compound  case  method  mean bond length from Ca to the ligand's phenolic O [Å]  average Ca–OH₂ bond length [angstrom]  number of hydrogen bonds donated to outer-sphere water molecules  number of HOH···solute hydrogen bonds from the outer waters
[Ca(C6H4O2)(H2O)6] in aqueous solution  capped octahedral, singlet, ligand bound by 1 phenolic O; ligand, in any protonation state: catecholate  B3LYP-D4/C-PCM with 12 explicit outer waters  2.326  2.452  7  5